Calculated properties

| crystal | case | functional | IAO net charge q(Sn) of the central atom [e] | intrinsic atomic orbital (IAO) charge of the departing oxygen [e] |
|---|---|---|---|---|
| third transition state (TS3) for H2O2 cleaving the Sn-O bond of the SnF3-OSn(OH)3 cluster model of SnO2 in aqueous solution, with the O-O bond of H2O2 retained | 3 further explicit waters, etchant at 1 mol/L, a path on which the metal first binds the new group; at this point: Sn-O breaks | ωB97M-V/SMD//B3LYP-D4 | 2.09 | -0.88 |